Calculated properties

Ga3BN3P (space group P3m1); DFT-LDA; theoretical widest gap near the Fermi level: 0.481 eV; theoretical gap between filled and empty levels: 0.481 eV
(11-20)-oriented In3Al2Sb5 surface (space group R3m), 4.5 Å film; WC; electron affinity: 3.56 eV
D022 NbAl3 (space group I4/mmm), As substituting for Nb, 1 in 9; HSE06 hybrid DFT; density of states within about 0.4 eV of the Fermi level: 0.148 states/eV per atom
(100)-oriented BeZn3Te4 surface (space group I-42m), 6.0 Å film; HISS; theoretical band gap: 1.46 eV
Li4Pt3Si (space group R32), substitutional Bi impurity at the Si site (Bi(Si)), 1 in 4; LAK (remark: doubtful: it includes the strain energy of another functional's geometry); substitution energy: 2.90 eV
CsFeI3 (space group C2/m); SevenNet-l3i5 (machine-learned potential); bulk modulus: 6 GPa
RhPt5, slab cut parallel to the (100) plane, about 10 Å thick, with Ir for the outermost Pt; optB88-vdW; density of states within about 0.2 eV of the Fermi level: 1.691 states/eV per atom
SiO2 (space group Ibam), substitutional Cu impurity at the Si site (Cu(Si)) (site 1 of 2), 1 in 12; DFT (PBEsol); net spin moment of the cell: 3 μB; largest spin moment on one atom: 1.046 μB